tetragonal carbon ditelluride (space group P4₂/mnm); rev-vdW-DF2; mean atomic volume 36.2 A^3/atom
hexagonal InPt₂ (space group P6₃/mmc), (0001) biaxial strain, ε = -1%; WC; mean atomic volume 16.7 A^3/atom
orthorhombic Ba₂BiO₉Pb₂Sc (space group Cmmm); DFT (r2SCAN); formation energy -2.04 eV atom⁻¹
triclinic PdPt₃Si₄ (space group P-1); hybrid DFT (HSE06); calculated band gap 0.00 eV